r²SCAN predicts that tetragonal CaPr2In3 (P4/mmm) has a mass density of 6.33 g/cc, an energy relative to competing phases of 17 meV per atom and a D(EF) of 0.64 per eV per atom.

GGA-PBEsol predicts that tetragonal AcPd2Ge2 (I4/mmm) has a mass density of 9.76 g/cc and a D(EF) of 0.55 per eV per atom.